DFT results

compound, space group, case, theory, remark, result
ZB indium phosphide, -, "He_i diffusion, path: the lowest for long-range travel, charge 0", HSE06 hybrid DFT, a rival form or path lies close; the same calculation in r2SCAN missed its lab check, "lowest eigenvalue of the saddle-point elastic dipole tensor relative to the orientation-averaged ground state (positive for lattice expansion) -1.8 eV; ΔP2 (ΔP1 ≤ ΔP2 ≤ ΔP3), principal values of the saddle-point elastic dipole minus the orientation-averaged ground-state dipole, positive = expansive 2.4 eV; largest principal value of the saddle-point elastic dipole tensor relative to the orientationally averaged ground-state dipole tensor (positive for lattice expansion) 2.4 eV"
MgO, Fm-3m, "B on Mg's site next to Ti on Mg's site, charge +2, spin 1/2, about C1 symmetry, nucleus: Mg with 6 O at 2.07 to 2.24 Å, 2.94 Å from the atom with the most spin", r²SCAN on HSE06 geometries, the isotropic part lacks core polarization, A_iso(²⁵Mg) -0.64 MHz; anisotropic ²⁵Mg hyperfine coupling constant b (A∥ = a + 2b) -0.16 MHz
the reaction Rh(CF3C(O)CC(CF3)O)(CO)2* → Rh(CO)2* + CF3C(O)CC(CF3)O* on Rh(111), -, -, optB88-vdW//rev-vdW-DF2, "the same calculation in rev-vdW-DF2 missed its lab check; the saddle has no imaginary mode on a rigid slab; the barrier may be far too high, as the path may not begin at the reactant's lowest pose", barrier height from the adsorbed reactant to the transition state 0.31 eV
"ring fragment cyclo[C(CHCH)CHCHCHCH] on Ni/Si-terminated NiSi(010), axes b < a < c", -, -, rev-vdW-DF2, -, nearest surface Si distance from adsorbate C 1.87 Å; nearest surface Ni distance from adsorbate C 2.11 Å; maximum C–C bond distance in the adsorbate 1.56 Å